* ordered Si0.5Sn0.5 [P-6m2, no. 187], (0001) biaxial strain, ε∥ = +2%, ε⊥ = 0: M06-SX calculated minimum direct band gap 0.438 eV
* Ga6PAs4Sb [Pmm2, no. 25]: r²SCAN+D3(BJ) calculated minimum direct band gap 0.741 eV
* La2O3 [R-3, no. 148]: M05 calculated minimum direct band gap 6.145 eV; vs expt.: La2O3 (C-form, Ia-3): optical gap 5.6 eV (film, onset of strong absorption, UV absorption edge)
* ZrHfGe2O8 [Immm], at 5 GPa: SCAN0 calculated minimum direct band gap 4.534 eV